Computed values

Crystal  Case  Functional  Weight of Pd-centered 4d orbitals in the relaxed anion's excess-electron orbital [%]  Weight of Br-centered 4p orbitals in the relaxed anion's excess-electron orbital [%]  Weight of Pd-centered 5s orbitals in the relaxed anion's excess-electron orbital [%]  Fraction of the excess-electron orbital not spanned by the occupied free-atom shells at the anion equilibrium geometry [%]  √⟨r²⟩ of the excess-electron orbital at the anion's equilibrium structure [Å]
gaseous PdBr  name: palladium monobromide  ωB97M-V//ωB97X-D3(BJ)  70  16  8  5  1.5